First-principles data

With r²SCAN, we obtain for the (001) surface of SrLaAlTiO6 (space group P4mm) (remark: may be polar) a surface energy σ of 1.56 J/m².